{"formula": "+2 charge state of the peroxide created when holes self-trap in amorphous 3:1:1 In-Ga-Zn oxide", "case": "charge +2, as a peroxide ion, with O bonded to In at 2.21 Å, In at 2.30 Å, In at 2.35 Å, and O bonded to Zn at 1.96 Å, In at 2.15 Å", "xc": "r²SCAN", "remark": "a learned potential made the glass; the holes would rather be in the valence band", "O-O bond length [Å]": 1.487, "highest harmonic wavenumber of the defect's atoms, with the host held [cm-1]": 850, "mean Bader charge of that O [e]": -0.70}
{"formula": "tetragonal dimolybdenum nitride", "xc": "RPBE", "remark": "not checked against measurements; the phonons aren't converged; the lattice has imaginary phonons at 295 K in one or more functionals", "product ρλ of resistivity and mean free path (constant mean free path, along a) [×10⁻¹⁶ Ω m²]": 7.71, "product ρλ of resistivity and mean free path (constant mean free path, along c) [×10⁻¹⁶ Ω m²]": 8.61, "product ρλ of resistivity and mean free path (constant mean free path, averaged over directions) [×10⁻¹⁶ Ω m²]": 7.99}
{"formula": "second transition state in the aqueous cleavage of the Si-O bond of SiH3-OSiH3 (a cluster model of hydrogen silsesquioxane) by HF", "case": "3 further explicit waters, etchant at 1 mol/L, associative path; at this point: 2 H transfers", "xc": "B3LYP-D4/C-PCM", "Si-O distance (bond to the leaving group) [Å]": 1.840, "magnitude of the imaginary frequency [cm-1]": 509}
{"formula": "an extra Rh atom in amorphous SiO2", "case": "charge +1, Fermi level at mid-gap, mean over cells' lowest sites", "xc": "r²SCAN", "remark": "not checked against measurements; a learned potential made the glass", "solution energy (against bulk Rh) [eV]": 3.62, "solution energy (against a free Rh atom) [eV]": -1.79}
{"formula": "unsupported 8-cation-layer (001) slab cleaved from ferroelectric o-Hf0.5Zr0.5O2 (Pca21)", "case": "polar c axis, alternating Hf and Zr planes, 2 O per 26 Å² cell on each surface replaced by 2 F apiece, surfaces labeled by the as-cut polarization", "xc": "LDA on r2SCAN+rVV10 geometries", "remark": "not checked against measurements; the film left that phase as it relaxed, and what it became depends on the search", "excess energy per surface area (mean of both faces, relative to the crystal and free HF and H2O at 0 K) [J/m²]": -1.621, "energy relative to the bulk monoclinic (P21/c) phase and free HF and H2O at 0 K [meV per cation]": -290.6, "vacuum level at the polarization's positive face minus that at its negative face [eV]": 0.00}
{"formula": "H⁺ fragment ion production via e⁻ + BeH2 → BeH + H⁺ + 2e⁻ in the gas phase", "xc": "ωB97M-V//ωB97X-D3(BJ)", "remark": "not checked against measurements", "thermochemical threshold energy at 0 K [eV]": 17.57}
{"formula": "In-Ga-Zn oxide (amorphous, 4:2:3 metal atomic ratio)", "case": "O atom (bonded to 1 In, 1 Ga and 1 Zn; 3.73 Å from the defect) at an O vacancy (charge 0; the missing O was bonded to 2 In and 2 Zn; nearest metals In at 2.1 Å, Zn at 2.1 Å, Zn at 2.6 Å, In at 3.2 Å and In at 3.5 Å)", "xc": "LAK on r2SCAN geometries", "remark": "such values missed their lab check; a learned potential made the glass; it may ionize in a larger cell; includes a lasting rearrangement of the glass", "quadrupole coupling C_Q of ¹⁷O [MHz]": 4.30}
{"formula": "YCoAl2", "sg": "Cmcm", "case": "r2SCAN structure, axes a < c < b", "xc": "r2SCAN with spin–orbit coupling + Boltzmann transport with a constant mean free path", "remark": "not checked against measurements", "transverse orbital magnetoresistance Δρ/ρ (averaged over three axes, with field times mean free path at 100 T nm) [%]": 2.0, "transverse orbital magnetoresistance Δρ/ρ (averaged over three axes, with field times mean free path at 1000 T nm) [%]": 46, "longitudinal orbital magnetoresistance Δρ/ρ (averaged over three axes, with field times mean free path at 100 T nm) [%]": 0.43, "longitudinal orbital magnetoresistance Δρ/ρ (averaged over three axes, with field times mean free path at 1000 T nm) [%]": 11}
{"formula": "otherwise hydrogen-covered silicon (001)-(2×1) surface", "case": "reaction Br* + H* → HBr(g) (recombinative desorption) at the two atoms of one dimer (Si-Br and Si-H), in-plane supercell area 2.36 nm²", "xc": "r2SCAN+rVV10", "remark": "not checked against measurements", "reaction energy (to the separated products) [eV]": 3.15, "reaction energy (to the adsorbed products, before desorption) [eV]": 2.79, "desorption energy of the gaseous product [eV]": 0.36}
{"formula": "CHC adsorbed on Al/Sc-terminated Al3Sc(111)", "case": "slab cell with a surface area of 1.16 nm²", "xc": "optB88-vdW//rev-vdW-DF2", "remark": "not checked against measurements; the surface itself rearranges; lies above a mixture of thinner and denser layers in rev-vdW-DF2", "mean formation energy per adsorbate (5.2 per nm², against CH4(g) and H2(g)) [eV]": 3.01, "mean formation energy per adsorbate (8.6 per nm², against CH4(g) and H2(g)) [eV]": 3.37}
{"formula": "[In(C2HO4)(H2O)6]2+ (solvent: water)", "case": "pentagonal bipyramidal, singlet, ligand bound by 1 carboxyl O, protonated at carboxyl O; ligand, in any protonation state: oxalate", "xc": "ωB97M-V/SMD//B3LYP-D4 with no outer waters", "intrinsic atomic orbital charge on In [e]": 1.67, "intrinsic atomic orbital charge on the oxalate ligand [e]": -0.64, "mean intrinsic atomic orbital charge per water ligand [e]": 0.16, "intrinsic atomic orbital charge on the most positive H [e]": 0.447}
{"formula": "an isolated pair of neutral Au and Pb atoms", "case": "lowest electronic state found", "xc": "scalar-relativistic r2SCAN", "highest occupied orbital energy (1.6 Å apart) [eV]": -4.44, "highest occupied orbital energy (1.8 Å apart) [eV]": -4.15, "highest occupied orbital energy (2 Å apart) [eV]": -4.04, "highest occupied orbital energy (2.2 Å apart) [eV]": -4.04, "highest occupied orbital energy (2.4 Å apart) [eV]": -4.10}
{"formula": "wz-GaN with a cation-site La concentration of 8.33%", "case": "(0001) film with ε_xx = ε_yy = 0% in the film plane, one Ga44La4N48 SQS supercell, all dipoles reversed together via the layered hexagonal structure", "xc": "DFT-LDA", "remark": "the same calculation in r2SCAN+rVV10 missed its lab check; real films switch at far lower fields", "intrinsic coercive field from the path's steepest slope (forward) [MV/cm]": 43.0, "intrinsic coercive field from the path's steepest slope (backward) [MV/cm]": 41.3}
{"formula": "gas-phase elimination of an atomic bromine anion from GaBr3(CO)⁻ to leave GaBr2(CO)", "xc": "ωB97M-V//ωB97X-D3(BJ)", "remark": "not checked against measurements", "dissociation energy at 0 K [eV]": 2.16}
{"formula": "amorphous Ta2O5", "case": "one H2O molecule, at one cell's bottleneck, centred 1.58 Å from the nearest atom of the undisturbed glass, closest contact H to O 1.45 Å", "xc": "transition-state theory on r2SCAN+rVV10", "remark": "not checked against measurements; a learned potential made the glass; bonds of the glass change; for the intact gas, which may also react with the glass; the gas reacts beyond the saddle; one of the path's saddles is unconfirmed, so the barrier may be too low; a lower path may be missing; uncertain by an order of magnitude or more; a real film may be far more permeable", "log10 of the permeability in mol/(m s Pa) (that cell's, dilute gas, 200 °C)": -33.0, "log10 of the permeability in mol/(m s Pa) (that cell's, dilute gas, 400 °C)": -28.0}
{"formula": "InGaZnO4 (amorphous, quench rate = 270 K/ps)", "case": "Zn atom (bonded to 4 O; 3.11 Å from the defect) at an O vacancy (charge +2; the missing O was bonded to 1 In, 1 Ga and 1 Zn; nearest metals Zn at 2.0 Å, In at 2.3 Å, Ga at 2.5 Å, Zn at 3.1 Å and In at 3.3 Å)", "xc": "r²SCAN", "remark": "not checked against measurements; a learned potential made the glass; without the cell's charged background, about 0.2 eV higher per unit of positive charge; with the core hole its sign may differ", "initial-state Zn 1s binding-energy shift (relative to its element's mean in the defect-free film) [eV]": -0.43, "initial-state Zn 1s binding-energy shift (relative to the same atom without the defect) [eV]": -0.02}
{"formula": "a-In-Zn-O (cation ratio In:Zn = 1:1)", "case": "nearest metal to an H on metal at interstitial H (charge -1)", "xc": "LAK ΔSCF on r2SCAN geometries", "remark": "not checked against measurements; a learned potential made the glass; without the cell's charged background, about 0.2 eV higher per unit of positive charge; some sites include a lasting rearrangement of the glass; most sites probably have a lower form", "core-level In 3d binding-energy shift (relative to its element's mean in the defect-free film, mean over 6 sites where that is In) [eV]": -0.11, "core-level In 3d binding-energy shift (relative to its element's mean in the defect-free film, lowest of 6 sites where that is In) [eV]": -0.47, "core-level In 3d binding-energy shift (relative to its element's mean in the defect-free film, highest of 6 sites where that is In) [eV]": 0.43}
{"formula": "gas-phase dissociation SiMe2(NCO)⁺ → SiMe2⁺ + NCO", "xc": "ωB97M-V//ωB97X-D3(BJ)", "remark": "not checked against measurements", "dissociation energy at 0 K [eV]": 5.32}
{"formula": "β-trisilicon tetranitride", "case": "magnesium dopant on a silicon site, net magnetization 2 μB (q = 0), 1 μB (q = -1)", "xc": "r²SCAN", "remark": "depends on the cell's size; such values missed their lab check", "relaxation energy (charge 0, from the geometry of charge -1) [eV]": 0.25, "Huang Rhys factor (charge 0, from the geometry of charge -1)": 2.3, "effective phonon energy (charge 0, along the 0/-1 configuration coordinate) [meV]": 54, "relaxation energy (charge -1, from the geometry of charge 0) [eV]": 0.27, "Huang Rhys factor (charge -1, from the geometry of charge 0)": 2.5, "effective phonon energy (charge -1, along the 0/-1 configuration coordinate) [meV]": 67}
{"formula": "In-Ga-Zn oxide (amorphous, 1:3:2 metal atomic ratio)", "case": "O atom (bonded to 2 Ga and 1 Zn; to 1 In and 2 Ga without the defect; 3.53 Å from the defect) at interstitial H (charge -1; as a hydroxyl; nearest metals Ga at 2.4 Å, Zn at 2.6 Å, In at 3.0 Å, Ga at 3.1 Å and Zn at 3.3 Å)", "xc": "HSE06 on r2SCAN geometries", "remark": "such values missed their lab check; a learned potential made the glass; metals trap two of the electrons, and in HSE06 such forms are almost never as stable as charge +1; includes a lasting rearrangement of the glass", "quadrupole coupling C_Q of ¹⁷O [MHz]": 5.88}
{"formula": "chlorine impurity at the CSL Σ3 (112)[1-10] symmetric tilt boundary in face-centred cubic rhodium", "case": "one solute per 0.71 nm² of boundary area", "xc": "RPBE", "remark": "the same calculation in r2SCAN missed its lab check", "segregation energy from a substitutional site in bulk Rh (negative if bound) (most stable site) [eV]": -1.04}
{"formula": "adsorbate-free TiN(100)", "case": "ordered monolayer of the thiol C6H6S (R-SH → RS* + ½ H2, R = phenyl), coverage 4.48 molecules nm⁻², 2 per surface cell", "xc": "rev-vdW-DF2", "remark": "this kind of calculation missed its lab check; such changes were mostly too negative", "change in work function on coating [eV]": 0.59}
{"formula": "dissociative electron attachment to gas-phase SiF2(OSiH3) forming SiH3O⁻ and SiF2", "xc": "B2GP-PLYP-D3(BJ)//ωB97X-D3(BJ)", "remark": "not checked against measurements", "thermochemical threshold energy at 0 K [eV]": 0.54}
{"formula": "anatase titanium(IV) oxide", "case": "rhenium dopant on a titanium site", "xc": "DD-RSH-CAM", "distance from the Re atom to its nearest neighbour, O (charge 0) [Å]": 1.99, "displacement of the Re atom from the lattice site (charge 0) [Å]": 0.00, "distance from the Re atom to its nearest neighbour, O (charge -1) [Å]": 1.99, "displacement of the Re atom from the lattice site (charge -1) [Å]": 0.02}